Calculated properties

Compound & Space group & System & Theory & Remark & Result \\
\hline
Ag4In & R-3m, No. 166 & - & PET-OMat-S (machine-learned potential) & - & average volume per atom 19 Å3/atom \\
VMnNi14 & P4/mmm, No. 123 & neutral interstitial H, 32-atom cell & r²SCAN & doubtful & average DOS within approximately ±0.4 eV of the Fermi level 0.998 states/eV per atom; spin polarization ratio near the Fermi energy -53.02 %; total spin magnetic moment of the cell 19.2 μ_B; maximum local spin moment 3.509 μ_B \\
Ta3VN4 & P-6m2 & - & SevenNet-0+D3(BJ) (machine-learned potential) & - & incompressibility 327 GPa \\
RbNaMgCdBi2 & Pmm2, No. 25 & - & PET-MAD-S 1.6 (machine-learned potential) & - & incompressibility 20 GPa \\
gold difluoride & Cmce, No. 64 & two-dimensional (2D) nanosheet, 2 layers & r²SCAN+D3(BJ) & doubtful: the k-mesh, or the interpolation on it, may be too coarse & average DOS within approximately ±0.2 eV of the Fermi level 0.357 states/eV per atom \\
infinite-layer SrCuO2 & - & Sc-for-Sr substitution, 1 in 8 & AM05 & doubtful: it includes the strain energy of another functional's geometry & energy of substitution -1.7 eV \\
D022 vanadium trialuminide & - & (100) surface plane, 7.5 Å film & r²SCAN & - & magnetic moment per atom 0.2 μB/atom \\
BaSr3Sb2O & I4mm, No. 107 & - & LDA & - & hole effective mass (harmonic mean over directions) 0.193 m₀; shear modulus (VRH average) 27.22 GPa; Hill-averaged Young's modulus 67.94 GPa; elastic tensor component C11 92.84 GPa; elastic tensor component C12 27.08 GPa; elastic tensor component C13 25.79 GPa \\
PdGaO2 & P6_3/mmc, No. 194 & Si-for-Ga substitution, 25% Si & SCAN+rVV10 & - & average DOS within approximately ±0.4 eV of the Fermi level 0.251 states/eV per atom \\
WTi3O8 & Pmm2, No. 25 & neutral O-site vacancy (site 4 of 6), 24-atom cell & PBEsol & doubtful: the average over energy may be far from the value at the Fermi level itself, and can even change the other way & average DOS within approximately ±0.4 eV of the Fermi level 0.322 states/eV per atom \\
MgSc4C2S & P-6m2, No. 187 & - & PBEsol & - & incompressibility 83 GPa \\
GeSiO4 & P-42_1m, No. 113 & (001) surface plane, 16.8 Å film & revTPSS & - & valence band maximum below the vacuum level 6.3 eV \\
Cr2ZrS4 & C2/m, No. 12 & (001) surface plane, 16.2 Å film & PBEsol & - & mean NN distance 2.378 Å; extent of the slab's atomic coordinates along the surface normal 14.05 Å; minimum distance between any two atoms 2.305 Å \\
Nb3Si2 & P4/mbm, No. 127 & Pb-for-Si substitution, 1 in 12 & HSE06 & - & energy of substitution 3.6 eV \\
c-hafnium(IV) nitride & - & Bi-for-Hf substitution, 1 in 12 & vdW-DF-cx & doubtful: it includes the strain energy of another functional's geometry & energy of substitution 8.1 eV \\
CrMnAl & I4mm, No. 107 & - & MACE-MPA-0 (machine-learned potential) & without LO-TO splitting & highest Γ-point phonon frequency 320 cm-1 \\
Ti4Rh5Cu & P4/mmm, No. 123 & neutral Cu-site vacancy, 40-atom cell, from the pure elements & BEEF-vdW & doubtful: it includes the strain energy of another functional's geometry & defect formation energy 0.8 eV \\
V3W2Mo3 & Immm, No. 71 & (100) surface plane, 7.7 Å film & r²SCAN+SOC & - & surface energy σ 3.6 J m-2 \\
NaZr2VF11 & C2/m & - & r²SCAN+rVV10 & - & maximum local spin moment 2.425 μ_B \\
HgZn2S3 & - & (11-20) thin film, about 8 Å thick (on the ordered crystal's own axes) & HSE06 & - & calculated lowest direct bandgap 2.694 eV \\
Ba2Ag4BiAs3 & P-4m2, No. 115 & neutral antisite Ag on the As sublattice (4-fold site), 30-atom cell, from the pure elements & PBEsol & doubtful & defect formation energy 0.2 eV \\
monoclinic strontium orthosilicate & - & In-for-Si substitution, 1 in 4 & HSE06 & - & calculated largest energy gap near the Fermi level 2.596 eV; calculated energy gap between occupied and unoccupied states 2.376 eV; total spin magnetic moment of the cell 1 μ_B; maximum local spin moment 0.493 μ_B \\
InSbS3 & C2/m, No. 12 & two-dimensional (2D) nanosheet, 2 layers & HISS & - & calculated band gap 2.1 eV \\
In2AlN2P & Imm2, No. 44 & (010) surface plane, 5.0 Å film & mBEEF & - & work function φ 4.2 eV \\